GGA-PBE predicts that Al1 Ga2 Lu1 O6 (R3, No. 146) (under uniaxial strain of -1% in the [0001] direction) has an average lateral strain of 0.197 %.

GGA-PBE predicts that wurtzite InSb (P63mc) (+1.6% uniaxial strain along [1-100]) has an average lateral strain of -0.412 %.

r2SCAN meta-GGA gives Al1 C2 Ta3 (P63/mmc, No. 194) (under uniaxial strain of +1% in the [0001] direction) an average lateral strain of -0.225 %.

GGA-PBEsol predicts that Hf1 N6 Ti2 Zr3 (P-3m1, No. 164) (under uniaxial strain of +1% in the [11-20] direction) has an average lateral strain of -0.259 %.

GGA-PBEsol predicts that Tl3Br2I (P-6m2) (+0.5% uniaxial strain along [0001]) has an average lateral strain of -0.189 %.

r2SCAN meta-GGA gives palmierite-type Ba3Nb2O8 (under uniaxial strain of +3% in the [1-100] direction) an average lateral strain of -0.776 %.

GGA-PBEsol predicts that In1 Li1 O2 (R-3m, No. 166) (under uniaxial strain of -0.75% in the [0001] direction) has an average lateral strain of 0.101 %.

GGA-PBE gives Pb4 Se5 Sn1 (I4/mmm, No. 139) (under uniaxial strain of +0.8% in the [001] direction) an average lateral strain of -0.074 %.

GGA-PBEsol gives Mo1 O9 W2 (P-3m1, No. 164) (under uniaxial strain of -1.6% in the [0001] direction) an average lateral strain of 0.601 %.

GGA-PBE predicts that Hf1 N5 Nb2 Ti2 (R3m, No. 160) (under uniaxial strain of -1% in the [0001] direction) has an average lateral strain of 0.302 %.

GGA-PBEsol predicts that InGa2ScN4 (P3m1) (-0.5% uniaxial strain along [0001]) has an average lateral strain of 0.139 %.

GGA-PBEsol gives ordered In0.25Ga0.25Al0.5N (P-42m, No. 111) (under uniaxial strain of +1.6% in the [001] direction) an average lateral strain of -0.567 %.

GGA-PBE gives La3 O6 Y1 (P3m1, No. 156) (under uniaxial strain of -2% in the [1-100] direction) an average lateral strain of 1.009 %.

GGA-PBE predicts that Ge1 Si13 (R3m, No. 160) (under uniaxial strain of -1% in the [1-100] direction) has an average lateral strain of 0.202 %.

GGA-PBE gives LaPdRuSn2 (I-4m2) (-1.6% uniaxial strain along [001]) an average lateral strain of 0.761 %.

r2SCAN meta-GGA predicts that V4CN3 (P3m1) (-1.5% uniaxial strain along [11-20]) has an average lateral strain of 0.521 %.

GGA-PBE predicts that ordered Cd0.5Zn0.5Te (P3m1, No. 156) (under uniaxial strain of -1% in the [11-20] direction) has an average lateral strain of 0.292 %.

GGA-PBEsol predicts that As6 Re4 S3 (R3m, No. 160) (under uniaxial strain of +1% in the [11-20] direction) has an average lateral strain of -0.238 %.

GGA-PBE predicts that As1 Ga2 N1 (P3m1, No. 156) (under uniaxial strain of -1% in the [11-20] direction) has an average lateral strain of 0.272 %.

rev-vdW-DF2 gives Ge3Sn2C3 (P3m1) (+3.6% uniaxial strain along [0001]) an average lateral strain of -0.080 %.

GGA-PBE predicts that ordered Ge0.625Sn0.375 (P3m1, No. 156) (under uniaxial strain of -1.2% in the [0001] direction) has an average lateral strain of 0.218 %.

PBE+D3(BJ) gives ordered HfS0.5Se1.5 (P3m1, No. 156) (under uniaxial strain of -1.2% in the [11-20] direction) an average lateral strain of 0.212 %.

GGA-PBEsol predicts that Mo1 N5 Ti4 (R-3m, No. 166) (under uniaxial strain of -1.5% in the [0001] direction) has an average lateral strain of 0.478 %.

GGA-PBE gives Hf1 Sr1 Zn2 (P4/mmm, No. 123) (under uniaxial strain of +1% in the [001] direction) an average lateral strain of -0.363 %.

GGA-PBEsol predicts that HfZrC2 (P4/mmm) (-2.4% uniaxial strain along [001]) has an average lateral strain of 0.437 %.

DFT-LDA predicts that ordered Mg0.25Cd0.75O (P3m1, No. 156) (under uniaxial strain of -0.5% in the [0001] direction) has an average lateral strain of 0.226 %.

GGA-PBE gives CdZn4SSe4 (R3m) (-1.5% uniaxial strain along [0001]) an average lateral strain of 0.404 %.

PBE+D3(BJ) gives In3GaSe3S (P3m1) (+0.8% uniaxial strain along [11-20]) an average lateral strain of -0.224 %.

GGA-PBEsol predicts that O1 Zn1 (under uniaxial strain of -0.5% in the [11-20] direction) has an average lateral strain of 0.185 %.

GGA-PBEsol gives w-BN (P63mc) (+1% uniaxial strain along [0001]) an average lateral strain of -0.055 %.

DFT-LDA gives ilmenite CdSnO3 (R-3) (+3% uniaxial strain along [0001]) an average lateral strain of -0.736 %.

GGA-PBE gives As3 Fe2 Mn3 Ru1 (Amm2, No. 38) (under uniaxial strain of +1.6% in the [100] direction) an average lateral strain of -0.677 %.